{"formula": "Al2Ti", "sg": "Cmmm", "case": "Al content 0.2 at.% above stoichiometry, b axis longer than a", "xc": "PBEsol + transition-state theory with r2SCAN vibrations", "remark": "the same calculation in r2SCAN missed its lab check on diffusion in compounds; a lower path may exist", "diffusion activation energy Q of Ti in the c direction at 300 °C (net atomic transport, not tracer) [eV]": 3.39, "log₁₀ of the c-axis Ti diffusivity for net mass transport (not the tracer diffusivity) in cm²/s at 100 °C": -48.8, "log₁₀ of the c-axis Ti diffusivity for net mass transport (not the tracer diffusivity) in cm²/s at 300 °C": -32.9, "log₁₀ of the c-axis Ti diffusivity for net mass transport (not the tracer diffusivity) in cm²/s at 400 °C": -28.4}
{"formula": "titanium disilicide", "sg": "Fddd", "case": "exact stoichiometry, cell axes in order of increasing length a, b, c", "xc": "r2SCAN + transition-state theory with r2SCAN vibrations", "remark": "this method missed its lab check on diffusion in compounds; leaves out a mechanism that could be faster; a lower path may exist", "diffusion activation energy Q of Ti in the c direction at 300 °C (net atomic transport, not tracer) [eV]": 4.84, "log₁₀ of the c-axis Ti diffusivity for net mass transport (not the tracer diffusivity) in cm²/s at 100 °C": -64.2, "log₁₀ of the c-axis Ti diffusivity for net mass transport (not the tracer diffusivity) in cm²/s at 300 °C": -41.5, "log₁₀ of the c-axis Ti diffusivity for net mass transport (not the tracer diffusivity) in cm²/s at 400 °C": -35.2, "frequency factor D_0 for net transport of titanium along c, as distinct from tracer diffusion [cm²/s]": 10, "c-axis diffusion activation volume of Ti for net transport, not tracer diffusion [atomic volumes]": 0.71}
{"formula": "titanium monosilicide", "sg": "Pnma", "case": "off-stoichiometric, +0.2 at.% Si", "xc": "PBEsol + transition-state theory with r2SCAN vibrations", "remark": "the same calculation in r2SCAN missed its lab check on diffusion in compounds; leaves out a mechanism that could be faster; a lower path may exist", "activation energy for net-transport (not tracer) diffusion of Ti along the a axis at 300 °C [eV]": 3.88, "log₁₀ of the a-axis Ti diffusivity for net mass transport (not the tracer diffusivity) in cm²/s at 100 °C": -56.0, "log₁₀ of the a-axis Ti diffusivity for net mass transport (not the tracer diffusivity) in cm²/s at 300 °C": -37.8, "log₁₀ of the a-axis Ti diffusivity for net mass transport (not the tracer diffusivity) in cm²/s at 400 °C": -32.7}
{"formula": "Ti5Si3", "sg": "P63/mcm", "case": "0.2 at.% excess Ti", "xc": "r2SCAN + transition-state theory with r2SCAN vibrations", "remark": "this method missed its lab check on diffusion in compounds; a lower path may exist; uses lower magnetic states in which it wasn't relaxed", "E_a(Ti, ⊥ c, 300 °C) for net transport, non-tracer [eV]": 4.42, "lg(D_⊥c/(cm²/s)) of Ti, net-transport non-tracer diffusivity, T = 100 °C": -61.9, "lg(D_⊥c/(cm²/s)) of Ti, net-transport non-tracer diffusivity, T = 300 °C": -41.5, "lg(D_⊥c/(cm²/s)) of Ti, net-transport non-tracer diffusivity, T = 400 °C": -35.6, "basal-plane Arrhenius prefactor of the net-transport diffusivity of Ti, not tracer [cm²/s]": 0.002, "activation volume for Ti diffusion perpendicular to the c axis, net transport rather than tracer [atomic volumes]": 0.65}